With PET-OMAD-S (machine-learned potential), we obtain for the (110) surface of Ag4SnSb (P4/mmm, tetragonal) (thickness t = 5.2 Å) a surface energy per unit area of 0.49 J/m2.
With r²SCAN+rVV10, we obtain for the (110) surface of TiWCr2N2 (P4mm, tetragonal) (thickness t = 6.2 Å) a surface energy per unit area of 2.57 J/m2.
With r2SCAN, we obtain for the (110) surface of HfFePtAl (F-43m) (4.4 Å film) a surface energy per unit area of 1.76 J/m2.
Calculations on the (010) surface of InGa4As5 (Cm) (4.1 Å film) with PBEsol yield a surface energy per unit area of 0.53 J/m2.
With HSE03, we obtain for the (101) surface of tetragonal U3Si (thickness t = 7.3 Å) (remark: doubtful: it includes the strain energy of another functional's geometry) a surface energy per unit area of 1.84 J/m2.
With r²SCAN+SOC, we obtain for the (010) surface of CdHg2S2Se (Cmc21) (10.9 Å film) (remark: doubtful: it includes the strain energy of another functional's geometry) a surface energy per unit area of 0.24 J/m2.
Calculations on the (100) surface of MoAlSb (I4mm, tetragonal) (thickness t = 5.2 Å) with SevenNet-0 (machine-learned potential) yield a surface energy per unit area of 0.89 J/m2.
Calculations on the (10-10) surface of MoNi2 (P6/mmm) (10.5 Å film) with r²SCAN+rVV10 yield a surface energy per unit area of 3.25 J/m2.